Computed values

Q: What does DFT (r2SCAN) give for the La7GdO12(101) surface in I212121 (top layer LaO2, then La3O3 and, on the other side, top layer La, then LaGdO6)?
A: The mean E_surf is 0.95 J/m², the energy of filled surface states above the top of the valence band is 0.31 eV, the empty surface state depth below E_C is 0.43 eV and the mean direction-averaged surface stress (tensile positive) is 0.2 N/m.

Q: What does DFT (r2SCAN) give for the (103) surface plane of Ni2O(PO4) in I41/amd (top layer O, then O and, on the other side, top layer O, then Ni and O)?
A: The mean E_surf is 1.29 J/m² and the mean direction-averaged surface stress (tensile positive) is 1.2 N/m.

Task: estimate the DFT (r2SCAN) result for the hexagonal zirconium monophosphide(10-11) surface in P63/mmc (top layer Zr, then P and, on the other side, top layer P, then Zr and P).
Answer: mean E_surf 1.59 J/m² and mean direction-averaged surface stress (tensile positive) 0.9 N/m

Q: What does DFT (r2SCAN) give for the (001) surface of Pd5GaAs in P4/mmm (ending in As over 2 Pd and, on the other side, ending in 2 Pd over PdGa)?
A: The mean E_surf is 1.47 J/m² and the mean direction-averaged surface stress (tensile positive) is 1.1 N/m.

Task: estimate the DFT (r2SCAN) result for the (111) surface of AlCr2Se4 in Fd-3m (ending in Cr over Al and, on the other side, ending in Al over 3 Se).
Answer: mean E_surf 0.64 J/m² and mean direction-averaged surface stress (tensile positive) 0.5 N/m

Q: What does DFT (r2SCAN) give for the (110) surface of Zr3Al in Pm-3m (ending in ZrAl over 2 Zr and, on the other side, ending in 2 Zr over ZrAl)?
A: The mean E_surf is 2.00 J/m² and the mean direction-averaged surface stress (tensile positive) is 2.1 N/m.

Task: estimate the DFT (r2SCAN) result for the (001) surface of FeCo3Al2 in P4/mmm (ending in Co over Fe and, on the other side, ending in Al over Co and Al).
Answer: mean E_surf 2.65 J/m² and mean direction-averaged surface stress (tensile positive) 1.3 N/m

Task: estimate the DFT (r2SCAN) result for the CrMn2GeC(110) surface in I4/mcm (top layer Mn2Ge2, then Mn and, on the other side, top layer Mn, then Cr2C2).
Answer: mean E_surf 1.42 J/m² and mean direction-averaged surface stress (tensile positive) 1.9 N/m

Task: estimate the DFT (r2SCAN) result for the Gd11Y5O24(110) surface in C2 (top layer GdO2, then O, 2 Y, O, GdO2 and GdO3 and, on the other side, top layer YO3, then 2 Gd).
Answer: mean E_surf 1.26 J/m², energy of filled surface states above the top of the valence band 0.26 eV, empty surface state depth below E_C 0.56 eV and mean direction-averaged surface stress (tensile positive) 0.2 N/m

Task: estimate the DFT (r2SCAN) result for the La2Mn3Cu9P7(21-31) surface in P-6 (top layer P, then Mn2CuP3 and, on the other side, top layer P, then Cu2P, P and LaMnCu3).
Answer: mean E_surf 0.97 J/m² and mean direction-averaged surface stress (tensile positive) 1.4 N/m

Task: estimate the DFT (r2SCAN) result for the Fe5Al4Si(001) surface in P4/mmm (top layer Al, then Fe, Al, Fe, Al and Fe and, on the other side, top layer Fe, then Al and Fe).
Answer: mean E_surf 2.63 J/m² and mean direction-averaged surface stress (tensile positive) 1.6 N/m

Task: estimate the DFT (r2SCAN) result for the (001) surface of Sc4GeTe3 in I4/mmm (ending in Sc over 2 Te and, on the other side, ending in Sc2GeTe over Sc).
Answer: mean E_surf 0.52 J/m² and mean direction-averaged surface stress (tensile positive) 1.7 N/m

Task: estimate the DFT (r2SCAN) result for the Y2PtSi3(0001) surface in P6/mmm (top layer 2 Y, then PtSi3 and, on the other side, top layer PtSi3, then 2 Y).
Answer: mean E_surf 1.83 J/m² and mean direction-averaged surface stress (tensile positive) 0.5 N/m

Q: What does r²SCAN+rVV10 give for the thallium lead iodide(001) surface in Cmcm (top layer TlI, then I and, on the other side, top layer I, then Pb)?
A: The mean E_surf is 0.22 J/m² and the mean direction-averaged surface stress (tensile positive) is -0.1 N/m.

Q: What does DFT (r2SCAN) give for the MnV3(PO4)4(001) surface in Pm (top layer O, then P and O)?
A: The mean E_surf is 1.14 J/m² and the mean direction-averaged surface stress (tensile positive) is 1.3 N/m.

Task: estimate the DFT (r2SCAN) result for the La7Pt3(10-11) surface in P63mc (top layer Pt, then 2 La and, on the other side, top layer 3 La, then La).
Answer: mean E_surf 0.92 J/m² and mean direction-averaged surface stress (tensile positive) 0.6 N/m

Q: What does DFT (r2SCAN) give for the MgCu2-type ZrZn2(100) surface (top layer 2 Zn, then Zr and, on the other side, top layer Zr, then 2 Zn)?
A: The mean E_surf is 1.83 J/m² and the mean direction-averaged surface stress (tensile positive) is 1.6 N/m.

Q: What does r²SCAN+U give for the MgNiO2(210) surface in P4/mmm (top layer MgO, then NiO and, on the other side, top layer NiO, then MgO)?
A: The mean E_surf is 1.61 J/m², the energy of filled surface states above the top of the valence band is 0.40 eV, the empty surface state depth below E_C is 0.74 eV and the mean direction-averaged surface stress (tensile positive) is 2.1 N/m.

Task: estimate the DFT (r2SCAN) result for the Ag2ZnSiO4(10-1) surface in Pc (top layer O, then 2 O and, on the other side, top layer O, then Ag2ZnSi).
Answer: mean E_surf 0.82 J/m² and mean direction-averaged surface stress (tensile positive) 1.6 N/m

Task: estimate the r²SCAN+rVV10 result for the SnGe3Te4(10-11) surface in R3m (top layer 2 Ge, then 2 Te and, on the other side, top layer 2 Te, then Sn).
Answer: mean E_surf 0.37 J/m² and mean direction-averaged surface stress (tensile positive) 0.1 N/m

Task: estimate the DFT (r2SCAN) result for the Hf2GaN(10-11) surface in R-3m (top layer Ga, then Hf and, on the other side, top layer Hf, then N).
Answer: mean E_surf 1.99 J/m² and mean direction-averaged surface stress (tensile positive) 1.6 N/m

Task: estimate the DFT (r2SCAN) result for the Fe7Co(100) surface in Im-3m (top layer Fe3Co, then 4 Fe and, on the other side, top layer 4 Fe, then Fe3Co).
Answer: mean E_surf 2.54 J/m² and mean direction-averaged surface stress (tensile positive) 2.3 N/m

Task: estimate the DFT (r2SCAN) result for the (001) surface of U2Mo3Si4 in P21/c (ending in Mo over U and, on the other side, ending in U over 2 Si).
Answer: mean E_surf 2.08 J/m² and mean direction-averaged surface stress (tensile positive) 2.4 N/m

Task: estimate the DFT (r2SCAN) result for the Hf3InB(110) surface in Pm-3m (top layer HfInB, then 2 Hf and, on the other side, top layer 2 Hf, then HfInB).
Answer: mean E_surf 2.44 J/m² and mean direction-averaged surface stress (tensile positive) 1.4 N/m

Q: What does DFT (r2SCAN) give for the (101) surface of Sc4CN in P2/m (ending in Sc over C and, on the other side, ending in Sc over N)?
A: The mean E_surf is 1.31 J/m² and the mean direction-averaged surface stress (tensile positive) is 1.4 N/m.

Task: estimate the DFT (r2SCAN) result for the Ca2Pt2Ga(001) surface in C2/c (top layer Ga, then Ca and, on the other side, top layer Ca, then 2 Pt).
Answer: mean E_surf 1.13 J/m² and mean direction-averaged surface stress (tensile positive) 1.3 N/m

Task: estimate the DFT (r2SCAN) result for the SrMnRuAs2(103) surface in I-4m2 (top layer Ru, then As and, on the other side, top layer Mn, then As).
Answer: mean E_surf 0.80 J/m² and mean direction-averaged surface stress (tensile positive) 0.3 N/m

Task: estimate the DFT (r2SCAN) result for the FeRh4Si2(01-12) surface in R-3m (top layer 2 Rh, then 2 Si and, on the other side, top layer Fe, then 2 Rh).
Answer: mean E_surf 2.08 J/m² and mean direction-averaged surface stress (tensile positive) 2.6 N/m

Task: estimate the DFT (r2SCAN) result for the (100) surface of YMgCu4 in F-43m (ending in Y over 2 Cu and, on the other side, ending in 2 Cu over Mg).
Answer: mean E_surf 1.51 J/m² and mean direction-averaged surface stress (tensile positive) 1.6 N/m

Q: What does DFT (r2SCAN) give for the (111) surface of EuPdH3 in Pm-3m (ending in Pd over EuH3 and, on the other side, ending in EuH3 over Pd)?
A: The mean E_surf is 1.00 J/m² and the mean direction-averaged surface stress (tensile positive) is 0.4 N/m.

Task: estimate the DFT (r2SCAN) result for the B2 ScCo(100) surface (top layer Co, then Sc and, on the other side, top layer Sc, then Co).
Answer: mean E_surf 2.16 J/m² and mean direction-averaged surface stress (tensile positive) 0.4 N/m

Task: estimate the DFT (r2SCAN) result for the Zr3Au2Al(110) surface in Fd-3m (top layer half a layer of Au, then 2 Zr and, on the other side, top layer half a layer of Au, then Zr2Au2Al).
Answer: mean E_surf 1.83 J/m² and mean direction-averaged surface stress (tensile positive) 2.0 N/m